Computed values

InOBr in Pmmn was studied in r2SCAN, of the electrons alone, at long wavelengths, where its index of refraction (n) equals 1.922 and its birefringence δ equals 0.202.
MgAl₂Sb₂Se₄ in P-3m1, no. 164 was studied in HSE06, where its calculated bandgap equals 0.95 eV.
Within r2SCAN, YCu₂Ag₃ in P6/mmm, no. 191 is found to have a formation enthalpy of -0.06 eV/atom.
Within r2SCAN, CaNbOF5 in I4mm is found to have a crystal density of 2.73 g/cc and an atomisation energy per atom of 5.59 eV/atom.
Within r2SCAN, LiSb3O4Br2 in P1 is found to have a formation enthalpy of -1.38 eV/atom.
Within r2SCAN, Zr₂AsSe in R-3m, no. 166 is found to have a total magnetic moment per atom of 0.00 μ_B/atom.
1T-PtS2 in P-3m1 was studied in HSE06, where its calculated minimum direct band gap equals 1.68 eV.
LiCu2Zn2Ga in P-3m1 was studied in PET-OMAD, Reuss's bound at 300 K, on a structure that the potential relaxed and DFT didn't, where its MLIP-predicted bulk modulus (Reuss average) at 300 K equals 81.7 GPa.